DFT results

| formula | space group | system | theory | remark | substitution energy E_sub [eV] |
|---|---|---|---|---|---|
| GaNiCoFe | I4̄m2 | Au(Co) center, 1 in 8 | MACE-MPA-0 (machine-learned potential) | - | 0.85 |
| CuRh₅Sc₂B₂ | P4/mbm | Li(Cu) center, 1 in 4 | PET-OMat-S (machine-learned potential) | - | -0.27 |
| Ga₂Pt₂Ba | I4/mmm | K(Ba) center, 1 in 5 | GGA-PBEsol | - | 1.76 |
| Sr₂B₂S₅ | P1 | Ba(Sr) center (8-fold site), 1 in 8 | HSE | - | -0.09 |
| L12 Al₃Ti | - | Hf(Ti) center, 1 in 8 | DFT-LDA | doubtful: it includes the strain energy of another functional's geometry | 0.09 |
| monoclinic Ga2S3 | Cc | Al substituting for Ga (site 1 of 2), 1 in 16 | PET-OMat-S (machine-learned potential) | - | -0.98 |
| AlInBP₃ | P3m1 | As(P) center (next to 1 B), 1 in 27 | r2SCAN-L | doubtful: it includes the strain energy of another functional's geometry | 0.55 |
| tetragonal Zn₃P₂ | - | Bi(Zn) center (site 3 of 3), 1 in 24 | GGA-PBEsol | - | 1.85 |